Simulation summary

Crystal, Symmetry, Case, Theory, Remark, Result, measured
Ga3AlSb2PN, "Pm, #6", -, MACE-MPA-0 (machine-learned potential), doubtful: it relaxed to a cell whose proportions differ from the given one's by over 8%, shear modulus (Hill average) 23.70 GPa; Young's modulus (Hill average) 62.80 GPa; highest zone-centre vibration of the computed cell 428.2 cm⁻¹; energy of mixing from Ga3AlSb3N and Ga3AlP3N in the Pmm2 structure 20.08 meV/atom; Poisson's ratio (Hill average) 0.325; longitudinal speed of sound in a polycrystal 4.214 km/s, -
LiInTe2, P-3m1, -, RPA@r²SCAN, -, formation energy -0.66 eV/atom, -
Sc2GaAlN4, "P2/m, #10", uniaxially strained by +2% along [100], HSE06, -, calculated band gap 2.30 eV, -
TiS, "P63/mmc, #194", -, RPA@r²SCAN, -, formation energy -1.62 eV/atom, "formation enthalpy -271.96 kJ/mol (NiAs type, 298 K)"